Computed values

| crystal | space group | functional | result |
|---|---|---|---|
| PdPtIn₂ | P4/mmm | r²SCAN | net magnetic moment μ 0.00 μB per atom |
| Na₂PdPtCuAg | P2₁/m | r²SCAN | calculated density 8.15 g cm⁻³; formation energy ΔEcp relative to the most competing phases 36 meV/atom; cohesion energy 3.29 eV atom⁻¹; electronic DOS g(EF) 0.30 per eV per atom |